Computed values

Within ωB97X-D3(BJ), gaseous NbCl4(NHtBu)⁻ (doublet, anion of: (tert-butylamido)tetrachloroniobium) is found to have a largest angle subtended at Nb by Cl and N of 112 °.